Q: What does r²SCAN give for LaOs2O6 (space group P21/m, monoclinic)?
A: The net magnetic moment μ is 0.0 μB per atom.

Q: What does r²SCAN give for Hf3Ag4Sn4 (space group P-43m)?
A: The net magnetic moment μ is 0.0 μB per atom.

Q: What does r²SCAN give for ordered Cs2CdBr1.5Cl2.5 (space group Pm, monoclinic)?
A: The net magnetic moment μ is 0.0 μB per atom.

Task: estimate the r²SCAN result for Sc2MnOs (space group Fm-3m, cubic).
Answer: net magnetic moment μ 0.0 μB per atom